First-principles data

Q: What does r2SCAN give for Ge3Ni2SiTiV (C2/m, No. 12) (remark: doubtful: the cell and its end members may not have kept one structure)?
A: The TiVNi2Si4–TiVNi2Ge4 mixing energy (I4/mmm endmembers as reference) is 12.60 meV/atom.

Q: What does PBEsol give for TiVNi2Si2Ge2 (Fmmm) (remark: doubtful: the cell and its end members may not have kept one structure)?
A: The TiVNi2Si4–TiVNi2Ge4 mixing energy (I4/mmm endmembers as reference) is 17.33 meV/atom.